{"formula": "CrB-type YSi", "xc": "HSE06", "density of states within about 0.2 eV of the Fermi level [states/eV per atom]": 0.426, "mean Fermi velocity [10⁵ m/s]": 5.222}